Calculated properties

r²SCAN predicts that intermetallic NbCo3 (space group No. 166) has an electronic DOS in a window of about ±0.4 eV centered on the Fermi energy of 0.878 states/eV per atom, a G_H of 136.1 GPa, a modulus of elasticity (Hill average) of 347.5 GPa, an elastic stiffness coefficient c11 of 450.0 GPa, an elastic stiffness coefficient c12 of 173.2 GPa and an elastic stiffness coefficient c13 of 151.2 GPa.

HSEsol predicts that neutral v_Bi in Bi3OSe3 (space group No. 176) (28-atom cell) (remark: doubtful) has an electronic DOS in a window of about ±0.4 eV centered on the Fermi energy of 0.154 states/eV per atom.